r2SCAN molecular dynamics run on Cl-modified Al(111) (4.8 Cl nm⁻² added to the bare surface), recoil ejection of AlCl from the surface, kick along the outward normal to the group fragment of 1 Al and 1 Cl as a whole with ligands that it shared with its neighbours, which has 9 Al-Al and 1 Cl-Al bonds to the surface and whose Al lies 5.60 Å below the highest atom, 0.83 nm² cell at 0 K, one trajectory after a recoil of 5.005 eV finished: increase in potential energy at t = 14.52 fs = 0.50 eV, increase in potential energy at t = 29.34 fs = 1.39 eV, increase in potential energy at t = 45.73 fs = 2.27 eV, increase in potential energy at t = 70.41 fs = 2.75 eV, increase in potential energy at t = 107.65 fs = 3.12 eV, increase in potential energy at t = 205.04 fs = 4.05 eV
r2SCAN molecular dynamics run on molybdenum (110) with 0.5 monolayer of adsorbed oxygen in threefold hollow sites, forming a (2×1) superstructure, one impact of a neutral 50 eV Ar atom, incident along the normal, on a line that passes 0.97 Å from Mo 0.1 Å below the top and 1.70 Å from Mo at the top, slab at 0 K, depths below the host's highest atom, negative above it (remark: one trajectory, not a mean) finished: increase in potential energy at t = 151.9 fs = 29.33 eV, increase in potential energy at t = 688.1 fs = 8.00 eV
r2SCAN molecular dynamics run on clean m-HfO2(-111), one impact of a neutral 50 eV Xe atom, incident along the normal, aimed at a point 0.1 Å from the highest Hf atom, on a line that passes 1.69 Å from O at the top and 0.10 Å from Hf 0.9 Å below the top, slab at 0 K, depths below the host's highest atom, negative above it (remark: one trajectory, not a mean) finished: increase in potential energy at t = 1.3 fs = -0.03 eV, increase in potential energy at t = 8.9 fs = -0.06 eV, increase in potential energy at t = 16.5 fs = 0.03 eV, increase in potential energy at t = 24.1 fs = 0.94 eV, increase in potential energy at t = 31.9 fs = 7.16 eV, increase in potential energy at t = 41.3 fs = 31.42 eV
r2SCAN molecular dynamics run on bare MgO(100), one impact of a neutral 15 eV Ar atom, incident along the normal, aimed at a point 0.1 Å from the middle of the widest gap between the top atoms, on a line that passes 1.40 Å from O at the top and 1.45 Å from Mg at the top, slab at 0 K, depths below the host's highest atom, negative above it (remark: the total energy wasn't well conserved; one trajectory, not a mean) finished: increase in potential energy at t = 206.1 fs = 4.77 eV
r2SCAN molecular dynamics run on H-terminated Si(111) (one H per surface Si) after addition of 3.5 HF per nm², recoil ejection of F from the surface, kick along the outward normal to the F atom, which has 1 F-Si bond to the surface and lies 0.28 Å below the highest atom, 1.15 nm² cell at 0 K, one trajectory after a recoil of 4.66 eV (remark: may be off, as the trajectory didn't conserve energy well) finished: increase in potential energy at t = 8.06 fs = 0.82 eV, increase in potential energy at t = 17.01 fs = 1.71 eV, increase in potential energy at t = 36.51 fs = 1.98 eV, increase in potential energy at t = 56.01 fs = 3.12 eV, increase in potential energy at t = 146.01 fs = 4.14 eV, increase in potential energy at t = 285.51 fs = 3.45 eV
r2SCAN molecular dynamics run on β-Si3N4(0001) with 6.0 NH2 and 6.0 NH per nm², after 4.0 exchanges per nm² of NH2 for F, one impact of a neutral 50 eV Ar atom, incident along the normal, aimed at a point 0.1 Å from the highest Si atom, on a line that passes 0.54 Å from H 0.8 Å above the top and 0.95 Å from N at the top, slab at 0 K, depths below the host's highest atom, negative above it (remark: one trajectory, not a mean) finished: increase in potential energy at t = 0.8 fs = -0.01 eV, increase in potential energy at t = 5 fs = 0.05 eV, increase in potential energy at t = 9.2 fs = 0.77 eV, increase in potential energy at t = 13.4 fs = 4.56 eV, increase in potential energy at t = 18 fs = 9.24 eV, increase in potential energy at t = 23.3 fs = 10.38 eV
r2SCAN molecular dynamics run on uncovered TiN(100) substrate, one impact of a neutral 15 eV Ar atom, incident along the normal, on a line that passes 1.08 Å from N at the top and 1.12 Å from Ti 0.2 Å below the top, slab at 0 K, depths below the host's highest atom, negative above it (remark: one trajectory, not a mean) finished: increase in potential energy at t = 61.5 fs = 9.94 eV, increase in potential energy at t = 81.2 fs = 8.22 eV, increase in potential energy at t = 98 fs = 5.61 eV, increase in potential energy at t = 112 fs = 4.72 eV, increase in potential energy at t = 126.1 fs = 4.66 eV, increase in potential energy at t = 140.1 fs = 4.61 eV
r2SCAN molecular dynamics run on GaAs(100)-(2×2), ending in As-S pairs, recoil ejection of Ga from the surface, kick along the outward normal to the Ga atom, which has 3 Ga-As and 1 Ga-S bonds to the surface and lies 1.50 Å below the highest atom, 1.28 nm² cell at 0 K, one trajectory after a recoil of 9.38 eV finished: increase in potential energy at t = 224.17 fs = 6.90 eV
r2SCAN molecular dynamics run on fluorinated C-type In2O3(111) with 3.4 bridging F per nm², recoil ejection of InF from the surface, kick along the outward normal to the group InF as a whole with ligands that it shared with its neighbours, which has 3 In-O, 2 In-F and 2 F-In bonds to the surface and whose In lies 1.50 Å below the highest atom, 1.78 nm² cell at 0 K, one trajectory after a recoil of 12.94 eV finished: increase in potential energy at t = 13.62 fs = 1.51 eV, increase in potential energy at t = 25.08 fs = 2.94 eV, increase in potential energy at t = 40.47 fs = 4.85 eV, increase in potential energy at t = 57.73 fs = 6.72 eV, increase in potential energy at t = 80.47 fs = 7.89 eV, increase in potential energy at t = 107.47 fs = 9.15 eV
r2SCAN molecular dynamics run on bare tetragonal SrTiO3(001), TiO2-ended, recoil ejection of O from the surface, kick along the outward normal to the O atom, which has 2 O-Sr and 2 O-Ti bonds to the surface and is outermost, 1.21 nm² cell at 0 K, one trajectory after a recoil of 10.23 eV finished: increase in potential energy at t = 54.08 fs = 7.92 eV, increase in potential energy at t = 69.53 fs = 8.20 eV
r2SCAN molecular dynamics run on N-modified Cu(110) (2.8 N nm⁻² added to the bare surface), recoil ejection of N from the surface, kick along the outward normal to the N atom, which has 4 N-Cu bonds to the surface and lies 0.02 Å below the highest atom, 0.72 nm² cell at 0 K, one trajectory after a recoil of 5.247 eV finished: increase in potential energy at t = 110.26 fs = 4.95 eV
r2SCAN molecular dynamics run on α-cristobalite SiO2(101) at a coverage of 4.9 F/nm², one impact of a neutral 50 eV Ar atom, incident along the normal, aimed at a point 0.1 Å from the highest Si atom, on a line that passes 0.72 Å from F 1.3 Å above the top and 0.10 Å from Si 0.1 Å below the top, slab at 0 K, depths below the host's highest atom, negative above it (remark: one trajectory, not a mean) finished: increase in potential energy at t = 0.8 fs = -0.01 eV, increase in potential energy at t = 5 fs = 0.13 eV, increase in potential energy at t = 9.2 fs = 1.80 eV, increase in potential energy at t = 13.5 fs = 10.18 eV, increase in potential energy at t = 16.1 fs = 14.28 eV, increase in potential energy at t = 19.2 fs = 9.89 eV
r2SCAN molecular dynamics run on bare Ru(10-10) surface, recoil ejection of Ru from the surface, kick 25° from the outward normal at a random open azimuth to the Ru atom, which has 8 Ru-Ru bonds to the surface and is outermost, 0.92 nm² cell at 0 K, one trajectory after a recoil of 11.24 eV finished: increase in potential energy at t = 12.9 fs = 1.01 eV, increase in potential energy at t = 25.44 fs = 2.22 eV, increase in potential energy at t = 41.23 fs = 3.55 eV, increase in potential energy at t = 56.03 fs = 4.67 eV, increase in potential energy at t = 75 fs = 5.76 eV, increase in potential energy at t = 98.89 fs = 6.70 eV
r2SCAN molecular dynamics run on α-Al2O3 (0001) surface after substituting 2 Cl for O at 5.1 per square nanometre, starting from the bare surface, recoil ejection of AlCl from the surface, kick along the outward normal to the group fragment of 1 Al and 1 Cl as a whole with ligands that it shared with its neighbours, which has 2 Al-O, 2 Al-Cl and 1 Cl-Al bonds to the surface and whose Al lies 4.32 Å below the highest atom, 1.37 nm² cell at 0 K, one trajectory after a recoil of 9.972 eV (remark: may be off, as the trajectory didn't conserve energy well) finished: increase in potential energy at t = 172.34 fs = 6.58 eV, increase in potential energy at t = 583.57 fs = 6.84 eV, increase in potential energy at t = 643.56 fs = 7.03 eV, increase in potential energy at t = 709.56 fs = 6.49 eV
r2SCAN molecular dynamics run on single free layer of graphene, one impact of a neutral 25 eV Ar atom, incident along the normal, aimed at a point 0.1 Å from the middle of the widest gap between the top atoms, on a line that passes 1.32 Å from C at the top and 1.36 Å from C at the top, slab at 0 K, depths below the host's highest atom, negative above it (remark: one trajectory, not a mean) finished: increase in potential energy at t = 1.2 fs = -0.02 eV, increase in potential energy at t = 7.1 fs = 0.45 eV, increase in potential energy at t = 13.2 fs = 3.67 eV, increase in potential energy at t = 20.4 fs = 13.05 eV, increase in potential energy at t = 22.3 fs = 14.74 eV, increase in potential energy at t = 48 fs = 12.24 eV
r2SCAN molecular dynamics run on bare W(110), one impact of a neutral 75 eV Ar atom, incident along the normal, aimed at a point 0.1 Å from the middle of the widest gap between the top atoms, on a line that passes 1.57 Å from W at the top and 1.73 Å from W at the top, slab at 0 K, depths below the host's highest atom, negative above it (remark: one trajectory, not a mean) finished: increase in potential energy at t = 0.7 fs = -0.02 eV, increase in potential energy at t = 4.1 fs = 0.05 eV, increase in potential energy at t = 7.5 fs = 0.49 eV, increase in potential energy at t = 11 fs = 1.89 eV, increase in potential energy at t = 14.4 fs = 5.72 eV, increase in potential energy at t = 18.1 fs = 17.13 eV